Calculated properties

[ωB97M-V//r²SCAN+rVV10] β-Si3N4(0001) with 6.0 OH and 6.0 NH per nm², etch step (*N)2(*NH)SiF + HF(g) + NH3(g) → (*N)2SiF2···*NH2 + NH3(g) (HF adding across the Si-N back bond (to *NH), with NH3 as the proton's relay), 1.50 nm² cell (remark: not checked against measurements; a proton is already shared or passed in the adsorbed state; the surface is metastable, as it has a lower form): ΔEco-ads of the two molecules prior to reaction (negative means binding) = -1.32 eV
[HSE06-D3(BJ)//r²SCAN+rVV10 with a ωB97M-V cluster correction] otherwise hydrogen-covered germanium (001)-(2×1) surface, reaction P(SiH3)3(g) → P(SiH3)2* + SiH3* (dissociative adsorption) at the two atoms of one dimer (bare Ge and bare Ge), 2.56 nm² cell (remark: not checked against measurements): precursor-state adsorption energy before reaction (negative = bound) = -1.57 eV, E_rxn (product vs. separated reactants) = -2.31 eV
[harmonic transition-state theory on RPBE//rev-vdW-DF2] CHOH* dissociation into CH* and OH* on the Al/Ru-terminated RuAl(110) surface: log10(k1/s⁻¹), forward step, T = 200 °C = 12.9, log10(k1/s⁻¹), forward step, T = 300 °C = 12.9, log10(k1/s⁻¹), forward step, T = 400 °C = 12.9, base-10 logarithm of the per-site reverse rate constant in s⁻¹ at 300 °C and unit coverages = 3.0
[ωB97X-D3(BJ)] gas-phase reaction of NiCl2 with (CH3)3CNH2 giving Ni((CH3)3CNH)Cl and HCl: change in entropy from reactants to products at 298 K and 1 bar = -4.0 J/(mol K), ZPE correction to ΔH_rxn = -14.1 kJ/mol
[HSE06 hybrid DFT] wurtzite ZnO (space group P63mc), Ag on Zn's site next to Mg on Zn's site, charge 0, spin 1/2, about C1 symmetry, nucleus: O with 1 Mg at 1.92 Å, 2 Zn at 1.97 to 1.99 Å and 1 Ag at 2.09 Å, 2.09 Å from the atom with the most spin: ¹⁷O hyperfine coupling (Axx + Ayy + Azz)/3 = -20.7 MHz, ¹⁷O anisotropic HFCC A_aniso (A∥ = A_iso + 2A_aniso) = -24.1 MHz, eQV_zz/h at the ¹⁷O nucleus = -2.78 MHz, asymmetry of the EFG tensor = 0.82, site spin magnetisation (Voronoi-cell integration) = 0.142 electrons, spin-up minus spin-down s occupation in the atom's PAW sphere = 0.004 electrons
[TASK on r²SCAN geometries] Zn-site-doped ZnO (P63mc, [Bi]/([Bi]+[Zn]) = 2.78%, N_Bi = 1.2×10²¹ cm⁻³), periodic array of neutral dopants, at the undoped r2SCAN lattice, no spin-orbit coupling (remark: the same calculation in HSE06 missed its lab check): calculated ΔEg on doping (host-like band edges) = 0.238 eV
[LAK on r²SCAN geometries] amorphous gallium zinc oxide with an atomic Ga:Zn ratio of 1:2, O atom (bonded to 2 Ga and 1 Zn at 1.84 to 1.95 Å) (the higher in coupling of 2 such), defect-free, quenched sample 4 (remark: such values missed their lab check; a learned potential made the glass): nuclear quadrupole coupling constant C_Q of ¹⁷O = 5.84 MHz
[r²SCAN ΔSCF on r²SCAN+rVV10 geometries] hydroxylated monoclinic ZrO2(-111), with 4.5 bridging OH per nm², C atom (bonded to 3 H and C; one of 2 alike) of intact adsorbed ZnEt2, coverage 0.75 per nm² (remark: its lab check passed, but had no case like this; a bond of the surface opens): C 1s core ionization energy (relative to the vacuum level of the surface with no adsorbate, calibrated using one experimental peak) = 288.96 eV
[ωB97M-V//r²SCAN+rVV10 with a CCSD(T) cluster correction] amorphous SiO2 with 4.1 OH per nm², etch step (*O)2SiF2 + HF(g) → (*O)SiF3 + *OH (HF breaking the Si-O back bond), at a site where one Si atom starts bonded to F at 1.58, F at 1.58, O at 1.59, O at 1.61 Å, 1.45 nm² cell (remark: r2SCAN+rVV10 missed its lab check on barriers; one patch of a glass that a learned potential made; one site of one small amorphous model; the surface is metastable, as it has a lower form): ΔE‡ relative to the adsorbed state = 1.23 eV
[r²SCAN molecular dynamics] Si(100)-(2×1), with one Br on each dimer atom, one impact of a neutral 50 eV Ar atom, incident along the normal, on a line that passes 0.93 Å from Br 2.1 Å above the top and 0.70 Å from Si at the top, slab at 0 K, at the moment of the greatest force on the projectile (remark: one trajectory, not a mean): force experienced by the projectile = 61.8 eV/Å, projectile–Br nearest-neighbor distance = 1.50 angstrom, height of the topmost host atom minus that of the projectile = -3.00 angstrom, kinetic energy (KE) of the impinging particle = 22.53 eV
[rev-vdW-DF2] solid Ir(thd)3, molecular crystal, space group C2/c, 4 formula units per primitive cell, hypothetical packing copied from the Sc analogue, an ordered model of a disordered crystal (remark: this method missed its lab check on differences between like compounds; this functional's sublimation energies depend on the pseudopotentials): E_sub (no ZPE or thermal corrections) = 144.0 kJ/mol, latent heat of sublimation at 298 K, estimated by subtracting 2RT from the static energy = 139.0 kJ/mol, E(unrelaxed isolated molecule) − E(crystal per molecule) = 162.0 kJ/mol, energy change upon gas-phase geometry optimization of a molecule extracted from the crystal = -18.0 kJ/mol
[ωB97X-D3(BJ)] pre-reaction complex of the gas-phase ligand exchange TiH3I + AlH3 → TiH4 + AlH2I, singlet: Al–I distance (bond formed in the reaction) = 4.66 angstrom, MBO(Al–I) for the bond formed during the reaction = 0.00
[r²SCAN+rVV10] initially clean Mo(100) after adsorption of 7.6 Br atoms per nm², removal of one surface atom as Mo(g), 0.79 nm² cell (remark: not checked against measurements; an upper bound; r2SCAN+rVV10's magnetism here may be an artefact): energy of removal at the most favourable site found, using surface ligands where any are needed = 6.45 eV
[r2SCAN meta-GGA] 4H-SiC, defect pair of a substitutional Sc impurity at the Si site and a substitutional F impurity at the C site, 4H polytype, charge +2, C1 symmetry: d_min(F–Si) at the defect = 1.859 angstrom, total magnetic moment (spin contribution) = 0 μB
[DD-PBE0 on HSE06 geometries] AlN, defect pair of a substitutional Y impurity at the Al site and a substitutional B impurity at the Al site, charge +1, spin 1/2, about Cs symmetry, nucleus: Al with 4 N at 1.87 to 1.89 Å, 4.61 Å from the atom with the most spin, mean of 2 alike (remark: the isotropic part lacks core polarization): ²⁷Al Fermi contact coupling A_iso = 3.44 MHz, axial part b of the aluminum-27 hyperfine interaction (A∥ = A_iso + 2b) = 1.18 MHz
[r2SCAN meta-GGA] amorphous multicomponent oxide with In, Ga and Zn cations in a mole ratio of 1:1:2, Ga atom (bonded to 4 O; 3.29 Å from the defect) at interstitial H (charge -1; as H on metal; nearest metals Ga at 1.7 Å, In at 1.9 Å, Zn at 2.8 Å, Zn at 2.9 Å and Zn at 3.2 Å) (remark: such values missed their lab check; a learned potential made the glass; usually not the lowest form at this charge; the sign means little, as η is near 1): C_Q(⁷¹Ga) = 15.3 MHz, asymmetry ηQ of the quadrupole coupling tensor = 0.96
[harmonic transition-state theory on optB88-vdW//rev-vdW-DF2] the reaction Rh(CH2CHCH2)(CO)2* → Rh(CH2CHCH)(CO)2* + H* on Rh(100) (remark: the same calculation in rev-vdW-DF2 missed its lab check on barriers; it probably has a faster way to split): log10(k1/s⁻¹), forward step, T = 200 °C = 10.2, log10(k1/s⁻¹), forward step, T = 300 °C = 10.7, log10(k1/s⁻¹), forward step, T = 400 °C = 11.1, base-10 logarithm of the per-site reverse rate constant in s⁻¹ at 300 °C and unit coverages = 7.0, log10 of the reaction probability per gas-surface collision at 300 °C = 0.0
[r²SCAN+rVV10] B/Gd co-substituted wurtzite AlN with cation-site fractions of 4.17% B and 4.17% Gd, stress-free, one quasi-random Al44B2Gd2N48 cell, uniform polarization reversal through the layered hexagonal structure: spontaneous polarization Ps (half the switched charge along c) = 134.3 μC/cm², average anion displacement relative to the cations = 1.179 angstrom, average dynamical charge per anion along the switching path = -2.97 e
[r²SCAN with HSE06 band edges] tetragonal BaTiO3 (space group P4mm), Au on Ti's site, with the pure elements as reservoirs (remark: the perfect host is probably unstable at 0 K; not checked against measurements): defect formation energy at mid-gap = 10.71 eV, most stable charge state with the Fermi level at midgap = -1 e
[r²SCAN+rVV10] Pca2₁ Hf0.5Zr0.5O2 with La on 6.25% and Ta on 6.25% of the cation sites, clamped to the polar phase's (001) plane at 0% biaxial strain, in its own lowest orientation, one quasi-random Hf14Zr14La2Ta2O64 cell: ECN(Ta) = 6.5, mean Ta bond length = 2.045 angstrom, ECN(O) = 3.3, mean O bond length = 2.137 angstrom
[RPBE] substitutional S on an Mo site at the coincidence interface between tetragonal MoSi2(110) and Ru(0001), one solute atom per 1.24 nm², matched at 7:19 surface cells, rotated by 4.2°, Ru strained by 1.6% and 1.3% (remark: the same calculation in r2SCAN missed its lab check; an idealized interface, with no sites tried inside the Ru; the conductor would break within itself first): solute-induced change in the work of separation per solute atom in the Rice-Wang model, solute on the MoSi2 side after fracture (negative = embrittling) = -3.16 eV
[rev-vdW-DF2//r²SCAN+rVV10] NH2 adsorbed on bare rutile SnO2(110), coverage 0.78 per nm², intact (remark: not checked against measurements; depends on the slab's thickness): adsorbate binding energy Eb (more negative = stronger binding) = -1.51 eV
[transition-state theory on r²SCAN+rVV10] single Ag adatom on unpassivated W-terminated WC(0001) (remark: this method missed its lab check on barriers; only a scale, as the barrier is under 3 kT): site-to-site jump frequency per path along the easiest direction at 400 °C = 8.9e+10 s⁻¹
[HSE06 ΔSCF on r²SCAN geometries] amorphous In-Ga-Zn oxide (In:Ga:Zn = 4:2:3), Ga atom (neighbours O at 1.82, 1.91 and 1.95 Å; H at 1.57 Å; nearest metal Zn at 2.97 Å; 1.57 Å from the defect) at an O vacancy with one H 2.7 Å away (charge -1; as H on metal; the missing O was bonded to 1 In, 1 Ga and 1 Zn; the metals nearest to the vacant site are Zn at 1.8 Å, In at 1.8 Å, In at 2.8 Å, In at 2.9 Å and Ga at 3.1 Å) (remark: not checked against measurements; a learned potential made the glass; metals trap two of the electrons, and in HSE06 such forms are almost never as stable as charge +1; without the cell's charged background, about 0.2 eV higher per unit of positive charge): Ga 2p core-level shift (CLS) from the mean Ga binding energy in the pristine film = 0.06 eV